DFT results

At the r²SCAN level, TlPmMo2O8 (space group P4/nnc) shows a formation energy of -2.4 eV/atom. According to r²SCAN, CsLiSO4 (space group Pnma) has a formation energy of -2.1 eV/atom. According to r2SCAN+rVV10, AgAuI2Cl2 (space group C2/c) has a formation energy of -0.4 eV/atom. At the r2SCAN+rVV10 level, RbNaAsS₃ (space group C2/m, #12) shows a formation energy of -0.9 eV/atom. At the r²SCAN level, Y₃MgRuIr₂Zn₂ (space group Amm2, #38) shows a formation energy of -0.6 eV/atom. According to r2SCAN+U, CsMn₂V₂O₇Cl (space group Pma2, #28) has a formation energy of -2.3 eV/atom. At the r2SCAN+U+rVV10 level, Cs4CuSb2Cl12 (space group C2/m) shows a formation energy of -1.6 eV/atom. At the r²SCAN level, ZrGa₂Al (space group P4/mmm, #123) shows a formation energy of -0.5 eV/atom. At the r²SCAN level, Sr4PtTi3O12 (space group P4/m) shows a formation energy of -3.0 eV/atom. At the r²SCAN level, SrCaSn₂O₆ (space group Pmc2₁, #26) shows a formation energy of -2.5 eV/atom. At the r²SCAN level, MoNi₉Si₂ (space group P4/mmm, #123) shows a formation energy of -0.3 eV/atom. At the r2SCAN+rVV10 level, Cs₃U₂NpSe₉ (space group P-3m1, #164) shows a formation energy of -1.5 eV/atom. At the r²SCAN level, Pd2Pt3B2 (space group C2/m) shows a formation energy of -0.2 eV/atom. At the r²SCAN level, Cu2InGa3 (space group P-4m2) shows a formation energy of -0.1 eV/atom. At the r²SCAN level, YV₆Sn₆ (space group P6/mmm, #191) shows a formation energy of -0.3 eV/atom. According to r²SCAN, Mg₅Ga₂ (space group C2/c, #15) has a formation energy of -0.1 eV/atom. In experiments on Mg5Ga2 (Ibam), the formation enthalpy is -48.53 kJ/mol (derived from measured fusion and liquid mixing enthalpies, fusion and mixing calorimetry). At the r²SCAN level, Y2AuGa8 (space group P4/mmm) shows a formation energy of -0.4 eV/atom. According to r2SCAN+U+rVV10, NaTl2CrBr6 (space group P21/c) has a formation energy of -1.1 eV/atom. According to r2SCAN+rVV10, C₁₄H₁₄N₁₂O₆Zn (space group P-1, #2) has a formation energy of -0.2 eV/atom. At the r2SCAN+rVV10 level, Rb₂NpBr₄F₂ (space group C2/m, #12) shows a formation energy of -2.5 eV/atom. At the r²SCAN level, ordered Zr₀.₂₅Ti₀.₇₅ (space group Pmm2, #25) shows a formation energy of 0.1 eV/atom. At the r2SCAN+rVV10 level, RbLiLa2Se4 (space group Cmcm) shows a formation energy of -2.0 eV/atom. At the r2SCAN+rVV10 level, PbS (space group P21/m) shows a formation energy of -0.6 eV/atom. Measurements on PbS (galena, Fm-3m) find a formation enthalpy of -98.3 kJ/mol (298.15 K). At the r²SCAN level, HfPd₄Au₃ (space group I4/mmm, #139) shows a formation energy of -0.5 eV/atom. At the r2SCAN+rVV10 level, C19H31ClN2O (space group P1) shows a formation energy of -0.2 eV/atom. At the r2SCAN+rVV10 level, C₁₃H₁₅O₄P (space group P2₁, #4) shows a formation energy of -0.4 eV/atom. According to r2SCAN+U, CoTaO4 (space group P2/c) has a formation energy of -2.3 eV/atom. According to r²SCAN, ZrRuPtIn (space group F-43m, #216) has a formation energy of -0.7 eV/atom. According to r²SCAN, Sc2AlN (space group P63/mmc) has a formation energy of -1.2 eV/atom. At the r²SCAN level, Ta₂NbRu (space group Fm-3m, #225) shows a formation energy of -0.3 eV/atom. At the r²SCAN level, Y₃Pd₂Au (space group P4/mmm, #123) shows a formation energy of -0.9 eV/atom. At the r²SCAN level, SrLa₃Ag₄ (space group P4/mmm, #123) shows a formation energy of -0.3 eV/atom.